First-principles data

CuHg2GaTe4 in I-42m by GGA-PBEsol → ΔH_f -0.18 eV/atom